Simulation summary

## tetragonal praseodymium bismuth gold oxide (PrBi2AuO4) (P4/mmm)
DFT (r2SCAN) results
stabilisation energy of the polar phase relative to the non-polar reference: 0.0 meV/atom
ferroelectric switching barrier: 0.0 meV/atom

## orthorhombic barium niobium oxide (Ba2Nb2O7) (Cmc2_1)
r²SCAN, an upper bound results
stabilisation energy of the polar phase relative to the non-polar reference: 3.0 meV/atom
ferroelectric switching barrier: 3.0 meV/atom

## orthorhombic bismuth selenide bromide (Pnma)
r²SCAN+D4 results
stabilisation energy of the polar phase relative to the non-polar reference: 0.0 meV/atom
ferroelectric switching barrier: 0.0 meV/atom

## monoclinic zirconium tin fluoride (ZrSn2F8) (C2/m)
r²SCAN+rVV10, an upper bound results
stabilisation energy of the polar phase relative to the non-polar reference: 0.0 meV/atom
ferroelectric switching barrier: 0.0 meV/atom

## CsAcGeSe4 (P21)
DFT (r2SCAN) results
stabilisation energy of the polar phase relative to the non-polar reference: 2.8 meV/atom

## Pb3Ti2O7 (Pmmn)
r²SCAN+rVV10, an upper bound results
stabilisation energy of the polar phase relative to the non-polar reference: 0.0 meV/atom
ferroelectric switching barrier: 0.0 meV/atom

## monoclinic lanthanum diarsenide (Cc)
r²SCAN+rVV10, an upper bound results
stabilisation energy of the polar phase relative to the non-polar reference: 64.5 meV/atom
ferroelectric switching barrier: 64.5 meV/atom

## CsNdNb2O7 (P4/mmm)
DFT (r2SCAN) results
stabilisation energy of the polar phase relative to the non-polar reference: 0.0 meV/atom
ferroelectric switching barrier: 0.0 meV/atom

## monoclinic BiClF2 (Cm)
vdW-DF-cx results
stabilisation energy of the polar phase relative to the non-polar reference: 116.8 meV/atom
ferroelectric switching barrier: 116.8 meV/atom

## Nb2Se9 (P-1)
r²SCAN+rVV10, an upper bound results
stabilisation energy of the polar phase relative to the non-polar reference: 0.0 meV/atom
ferroelectric switching barrier: 0.0 meV/atom

## orthorhombic NbI2Cl3 (C222_1)
r²SCAN+rVV10, an upper bound results
stabilisation energy of the polar phase relative to the non-polar reference: 0.0 meV/atom
ferroelectric switching barrier: 0.0 meV/atom

## Sr3Sn2GeTe6 (Pm)
rev-vdW-DF2 results
stabilisation energy of the polar phase relative to the non-polar reference: 13.5 meV/atom
ferroelectric switching barrier: 13.5 meV/atom